Cu4 Gd1 Mg1 in F-43m by r²SCAN → average volume per atom 16 Å3/atom
Ag20 Au15 V1 in Pmm2 by r²SCAN → maximum local moment m_max 2.68 μB, magnetization 0.07 T, magnitude of the spin polarization at the Fermi level 9 %, min(E_non-FM) − EFM 18 meV per magnetic atom
Bi17In6GaO36 in P1, no spin by r2SCANh → computed band gap 3.1 eV
scheelite gadolinium orthovanadate by r2SCAN+U → shear modulus of elasticity 61 GPa, E-modulus 162 GPa
Al8 Fe3(10-1) in C2/c by BEEF-vdW, on RPBE's structures → O adsorption energy (BEEF-vdW) -1.48 eV, N adsorption energy (BEEF-vdW) -0.59 eV, E_ads(N) − E_ads(O) (BEEF-vdW) 0.89 eV
Al1 Na1 Te2 in I4/mcm by r²SCAN → ε∞ (r2SCAN) 6.62
Ba5 O21 Yb8 Zn4 in I4/m by HSE06 → computed band gap 4.2 eV
Ru1 Zn6 in Fm-3m by r²SCAN → net spin moment 0.0 μ_B/atom